We ran TASK on an O vacancy with added N near the interface of orthorhombic Hf0.5Zr0.5O2(100) on amorphous SiO2 (0.3 Å into the orthorhombic Hf0.5Zr0.5O2 from interface 1) (remark: one site in one model; includes a wider rearrangement of the stack; the same calculation in HSE06 missed its lab check) and found that its transition level above valence band of orthorhombic Hf0.5Zr0.5O2 (+3/0) is 1.58 eV and its transition level above valence band of orthorhombic Hf0.5Zr0.5O2 (+3/-1) is 1.52 eV.